When K2TaNbO6 in R3m, no. 160 ((0001) biaxial strain, ε = +1.5%) is calculated with RPBE, the calculated band gap is 2.42 eV. When unstrained KTa0.5Nb0.5O3 (alloy) is measured, the band gap is 3.6 eV.

We ran HSE06 hybrid DFT on Hf2TiSiO8 in I-4m2 (+2.4% shear strain between [110] and [001]) and found that its calculated band gap is 5.54 eV.

We ran HSE06 hybrid DFT on Sb2Se2Te in R-3m, no. 166 ((0001) biaxial strain, ε = +2%) and found that its calculated band gap is 0.38 eV.

We ran DFT (PBE) on Bi4PO4Br in C2/m, no. 12 and found that its calculated band gap is 0.43 eV.

We ran HSE06@PBE on Cd4Mg3ZnTe8 in I-4m2, no. 119 and found that its calculated band gap is 2.02 eV.

We ran DFT (PBE) on ScAlO3 in C2/m (on the lattice of ScGaO3) and found that its calculated band gap is 4.02 eV.

We ran DFT (PBEsol) on a 2D sheet of TaMoS4 (under an in-plane biaxial strain of +4.5%) and found that its calculated band gap is 0.00 eV.

When Fe3Co2Mn in P-3m1, no. 164 (+2% equibiaxial strain in (10-10), other strain components zero) is calculated with DFT (PBEsol), the calculated band gap is 0.00 eV.